[r2SCAN+SOC] orthorhombic dicobalt boride (Pnma, #62): magnetocrystalline anisotropy energy per unit volume = 0.73 MJ/m³, magnetocrystalline energy = 0.059 meV per magnetic atom, magnetocrystalline anisotropy field μ₀H_A = 1.9 T, magnetic hardness parameter = 0.97, theoretical (BH)_max = 192 kJ/m³
[HSE06+SOC] tetragonal iron trialuminide (P4_2/mnm, #136), electrons in the conduction band: 900 K Seebeck coefficient when doped to 1e+18 carriers per cubic centimeter = 135 uV/K, 900 K Seebeck coefficient when doped to 1e+19 carriers per cubic centimeter = -309 uV/K, 900 K Seebeck coefficient when doped to 1e+20 carriers per cubic centimeter = -338 uV/K, 900 K Seebeck coefficient when doped to 1e+21 carriers per cubic centimeter = -176 uV/K
[r2SCAN+U] trigonal As2EuZn2 (P-3m1, #164): Weiss constant θ = 17 K; vs measured: Curie-Weiss temperature 21.2 K (polycrystal, dc susceptibility)
[r2SCAN+SOC] orthorhombic AlCoFeSi (Pmmm, #47): orbital moment per Fe atom (M ∥ a) = 0.006 μ_B, orbital moment per Co atom (M ∥ a) = 0.009 μ_B, orbital contribution to the Co magnetic moment with spins oriented along the c axis = 0.017 μ_B
[r²SCAN] hexagonal AuC2GaMn4 (P-6m2, #187): EFG V_zz (Au) = -17.3 ×10²¹ V/m², Au quadrupolar asymmetry parameter η_Q = 0.00, absolute value of the nuclear quadrupole coupling constant of gold = 229 MHz, highest-frequency Au NQR line = 115 MHz
[r2SCAN+SOC] rhombohedral CaMn4S8 (R-3m, #166): magnetocrystalline anisotropy energy per unit volume = 0.031 MJ/m³, magnetocrystalline energy = 0.013 meV per magnetic atom
[r2SCAN+rVV10] tetragonal Ag2CdSiTe4 (I-42m, #121), neutral vacant Cd site, at the Cd-rich extreme (remark: ends as Ag on Cd's site, 4.5 Å from a vacancy of Ag): variation of the total magnetic moment = 0.0 μ_B
[r2SCAN+SOC] tetragonal Mg2Pt9Ru (P4/mmm, #123): orbital contribution to the Ru magnetic moment with spins oriented along the c axis = 0.070 μ_B, orbital moment per Ru atom (M ∥ a) = 0.048 μ_B
[r2SCAN+SOC] monoclinic manganese thiocyanate (C2/m, #12): magnetocrystalline anisotropy energy per unit volume = 0.0046 MJ/m³, magnetocrystalline energy = 0.0035 meV per magnetic atom
[r²SCAN] rhombohedral CuF6Rh (R-3, #148), temperature: 300 K: ω at 50% κ_ph accumulation (100 nm grains) = 88 cm⁻¹, ω at 90% κ_ph accumulation (100 nm grains) = 190 cm⁻¹
[HSE06+SOC] hexagonal CaGeZn (P-6m2, #187), electrons in the conduction band: 900 K Seebeck coefficient when doped to 1e+18 carriers per cubic centimeter = 0 uV/K, 900 K Seebeck coefficient when doped to 1e+20 carriers per cubic centimeter = -2 uV/K, 900 K Seebeck coefficient when doped to 1e+21 carriers per cubic centimeter = -9 uV/K
[r²SCAN] Pt2Cu3 (R-3m): EFG V_zz (Pt) = 4.02 ×10²¹ V/m², Pt quadrupolar asymmetry parameter η_Q = 0.00
[r2SCAN+rVV10] orthorhombic C4H4CdN10 (Pbcn, #60), temperature: 300 K: Γ_4ph as a percentage of Γ_total for heat-carrying phonons = 7, percentage of lattice thermal conductivity from wave-like tunnelling = 17
[r2SCAN+rVV10] AlInP2(001) [zincblende (100)]/CuBr(100), lattice match 2 (remark: this method missed its lab check): conduction band offset ΔE_c (positive if lower in the substrate) = 0.05 eV
[HSE] monoclinic MgPaRb2S4 (P2/m, #10): computed direct band gap = 1.90 eV
[r²SCAN] monoclinic Fe2Hf3Sc2 (C2/m, #12): Weiss constant θ = 56 K, maximum magnon velocity = 68 km/s
[r²SCAN] YAuZn11 (C2/m), 197Au Mössbauer spectrum: quadrupolar splitting for Au = -0.76 mm/s, EFG V_zz (Au) = -6.51 ×10²¹ V/m², Au quadrupolar asymmetry parameter η_Q = 0.77
[HSE06+SOC] Cs2PtI6 (Fm-3m): number density of carriers of each sign without doping at 600 K = 5.7e+15 cm^-3
[r²SCAN] hexagonal AuGaMn4N2 (P-6m2, #187), 197Au Mössbauer resonance: quadrupolar splitting for Au = -0.92 mm/s, EFG V_zz (Au) = -7.86 ×10²¹ V/m², Au quadrupolar asymmetry parameter η_Q = 0.78
[HSE] PKU-5 (Al4B6O15), interstitial B (remark: further charges may be stable): (-1/-2) thermodynamic transition level above the valence band edge = 7.00 eV, (-1/-2) thermodynamic transition level below the conduction band edge = 0.76 eV, (-2/-3) thermodynamic transition level above the valence band edge = 7.22 eV, (-2/-3) thermodynamic transition level below the conduction band edge = 0.54 eV
[r²SCAN] orthorhombic AuGeZr (Pnma, #62): absolute value of the nuclear quadrupole coupling constant of gold = 120 MHz, highest-frequency Au NQR line = 62.3 MHz
[r2SCAN+rVV10] monoclinic AuI5Np (C2/c, #15): distance to the convex hull = 86 meV/atom
[r²SCAN] cubic B6Co21Mn2 (Fm-3m, #225): pressure derivative of the highest mode frequency = 4.5 cm-1/GPa, Gruneisen parameter of the highest phonon mode = 1.61
[HSE06+SOC] monoclinic ordered BeSnAs0.5P1.5 (C2, #5): 900 K conductivity-to-relaxation-time ratio (undoped) = 0.00097 ×10¹⁸ per Ω m s
[r2SCAN with HSE06 band edges] monoclinic SSe2Zn3 (Cc, #9), native Se interstitial: (+2/+1) thermodynamic transition level above the valence band edge = 0.12 eV, (+1/0) thermodynamic transition level above the valence band edge = 0.54 eV, (+1/0) thermodynamic transition level below the conduction band edge = 2.14 eV
[r2SCAN+SOC] monoclinic Cl4MnNaTl (P2_1/m, #11): μ_orb of Mn (spins ∥ [403]) = 0.005 μ_B, μ_orb of Mn (spins ∥ b) = 0.006 μ_B
[r2SCAN+rVV10] monolayer antimonene stacked on monolayer BiTeI (remark: unreliable, as it has next to no gap): interfacial dipole shift = -0.013 eV
[r²SCAN] tetragonal AuBaSn2Zn (I-4m2, #119), 197Au Mössbauer resonance: quadrupolar splitting for Au = -1.00 mm/s, EFG V_zz (Au) = -9.43 ×10²¹ V/m², Au quadrupolar asymmetry parameter η_Q = 0.00
[r²SCAN] orthorhombic Al5InTi6 (Immm, #71): Weiss constant θ = -33 K
[r2SCAN+SOC] trigonal Mo2Te6W (P3m1, #156): valence-band spin splitting = 520 meV
[r2SCAN+rVV10] B13C2(0001)/InGaN2(010) [wurtzite (10-10)] stack: interface dipole (ID) = 0.68 eV
[r²SCAN] tetragonal Ba2IrPt3Sb4 (P-4m2, #115): absolute value of the nuclear quadrupole coupling constant of iridium = 60.1 MHz, highest-frequency Ir NQR line = 30.0 MHz